Simulation summary

crystal & space group & theory & result \\
\hline
Dy$_{12}$Re$_5$C$_{15}$ & P-62m & r2SCAN & first-neighbor distance r(C–C) 1.35 Å; Re–C nearest-neighbor distance 1.89 Å; Dy–C nearest-neighbor distance 2.34 Å \\
Ca2In17 & R-3m & r2SCAN & first-neighbor distance r(In–In) 2.85 Å; Ca–In nearest-neighbor distance 3.49 Å \\
CdSnGeO5 & C2/c & r2SCAN & Ge–O nearest-neighbor distance 1.75 Å; Sn–O nearest-neighbor distance 2.00 Å; Cd–O nearest-neighbor distance 2.18 Å \\
Y$_6$Sn$_2$BiTe$_3$ & C2/m & r2SCAN+rVV10 & Y–Sn nearest-neighbor distance 3.01 Å; Y–Bi nearest-neighbor distance 3.09 Å; Y–Te nearest-neighbor distance 3.12 Å \\
HfZrMoPt & P4mm & r2SCAN & Hf–Mo nearest-neighbor distance 2.85 Å; Zr–Mo nearest-neighbor distance 2.85 Å; Hf–Pt nearest-neighbor distance 2.88 Å \\
Y$_3$Ru$_2$ & P6$_3$/m & r2SCAN & first-neighbor distance r(Ru–Ru) 2.31 Å; Y–Ru nearest-neighbor distance 2.93 Å \\
CsNbBr$_6$ & C2/c & r2SCAN+rVV10 & Nb–Br nearest-neighbor distance 2.52 Å; Cs–Br nearest-neighbor distance 3.72 Å \\
TlIn2TiI6 & P1 & r2SCAN+U+rVV10 & Ti–I nearest-neighbor distance 2.81 Å; Tl–I nearest-neighbor distance 3.34 Å; In–I nearest-neighbor distance 3.41 Å \\